DFT results

Ba<sub>2</sub>SnTiO<sub>6</sub> (Fm-3m) | rSCAN (remark: doubtful: it includes the strain energy of another functional's geometry) | formation energy per atom -2.95 eV/atom